Computed values

When the reaction PH3(g) → PH2* + H* (dissociative adsorption; PH2 goes to the Si atom and H to the Ge atom) at the two atoms of one dimer (bare Si and bare Ge) on adsorbate-free Si0.75Ge0.25(001)-(2×1) with its in-plane lattice constrained to that of Si (−1.0%) (2.36 nm² simulation cell) is calculated with rev-vdW-DF2//r2SCAN+rVV10 (remark: r2SCAN+rVV10 missed its lab check on barriers; one random arrangement of the alloy), the activation barrier relative to the adsorbed state is 0.88 eV, the saddle-point energy relative to the separated reactants is -0.23 eV and the ΔE‡_rev is 1.35 eV.

We ran DFT-r2SCAN on an O atom (of a hydroxyl; neighbours Ga at 1.88 Å (which has 4 O), Zn at 1.99 Å (3 O); H at 0.983 Å; 0.98 Å from the defect) at an O vacancy holding two H (charge +2; as one H on metal and a hydroxyl; the missing O was bonded to 2 In and 2 Zn; nearest metals Zn at 1.8 Å, In at 2.1 Å, In at 2.4 Å, Zn at 3.0 Å and Ga at 3.4 Å) in amorphous 1:1:2 indium-gallium-zinc oxide (remark: such values missed their lab check; a learned potential made the glass; the sign means little, as η is near 1) and found that its C_Q (e²qQ/h) of ¹⁷O is 5.47 MHz and its EFG asymmetry parameter η is 0.89.

We ran HISS on Se replacing O (Se_O) in alpha-quartz SiO2 (spin magnetic moments of 1 and 0 μB in charge states -1 and -2, respectively, metastable in charge state -1) (remark: one charge is never the lowest (negative U); this method missed its lab check) and found that its (-/2-) defect level above the top of the valence band is 6.13 eV and its (-/2-) defect level below the bottom of the conduction band is 2.84 eV.

We ran DFT (LDA) on Pca2₁ ZrO2 with 3.12% Mg on cation sites, compensated by vacancies on 1.56% of O sites (uniform cation-plane-crossing switching path through Pbcm (oxygen crosses), (111) film, ε_biax = 0%, one quasirandom Zr31MgO63 cell) (remark: not checked against measurements) and found that its polarisation switching barrier is 130.5 meV per formula unit, its relative energy of the reversed state (initial state = 0, dopants not redistributed) is 0.0 meV per formula unit and its spontaneous polarisation along c, taken as half the switched charge is 65.5 μC cm⁻².